DFT results

Within r²SCAN+rVV10, the reaction Si-C + H2O → Si-OH + H-C of one molecule with one Si-C bond in Si36N22C28H54 model of a-SiCN:H at 39 at% H (at one 1.91 Å bond picked for a low transition state, with the attacked Si bonded to 1 N and 3 C, and the leaving C to 4 Si at angles of 99°, 102° and 108° to the bond, in the product) (remark: the glass is a bond-switching model) is found to have a distance of the departing carbon atom from the attacked silicon atom of 3.35 Å, a Si···O separation of the attacked centre and the guest molecule's O of 1.62 Å, a distance between the O of the molecule and the transferred H of 2.34 Å and a r(leaving C···transferred H) of 1.09 Å.